Calculated properties

When orthorhombic Cs₂Mn₃S₄ (Ibam) is calculated with r²SCAN+rVV10, the electron effective mass along the a axis is 2.0 m_0, the electron effective mass along the b axis is 5.7 m_0 and the c-axis electron effective mass is 11 m_0.

We ran r²SCAN+rVV10 on ScTaS4 (P2/m) and found that its Ta–S nearest-neighbor distance is 2.42 Å and its Sc–S nearest-neighbor distance is 2.54 Å.